Simulation summary

| crystal | case | functional | Ge-L bond length in the reactant (L = leaving ligand, bound through Cl) [Å] | total Wiberg-Mayer bond order to the dissociating ligand | relaxed force constant of the dissociating bond [N/m] | net Bader charge on the leaving group in the reactant [e] | D<sub>e</sub> (frozen fragment geometries) [kJ mol⁻¹] |
|---|---|---|---|---|---|---|---|
| the gas-phase reaction GeCl2(OiPr)2 → GeCl(OiPr)2 + Cl | - | PBE0-D3(BJ) | 2.140 | 0.83 | 244 | -0.55 | 405 |
| gas-phase reaction GeEtCl3 → GeEtCl2 + Cl | - | PBE0-D3(BJ) | 2.137 | 0.88 | 250 | -0.54 | 398 |
| gas-phase reaction GeCl3(acac) → GeCl2(acac) + Cl | acac: acetylacetonato | PBE0-D3(BJ) | 2.186 | 0.78 | 198 | -0.56 | 364 |
| gas-phase reaction GeCl(NH2)3 → Ge(NH2)3 + Cl | - | PBE0-D3(BJ) | 2.188 | 0.76 | 199 | -0.62 | 427 |